compound & symmetry & method & excess enthalpy over a mechanical mixture of I-42m Mg2AgInSe4 and I-42m Ca2AgInSe4 [meV atom⁻¹] \\
\hline
CaMgAgInSe4 & I-4, no. 82 & optB88-vdW & -3.187 \\